{"formula": "reaction Ti(CH3CH(CH3)O)3(NH3)* → Ti(CH3CH(CH3)O)2(NH3)* + CH3CH(CH3)O* on N/Ti-terminated TiN(100)", "xc": "RPBE//rev-vdW-DF2", "remark": "this method puts whole depositions too far uphill", "reaction energy (each species adsorbed separately) [eV]": 0.21}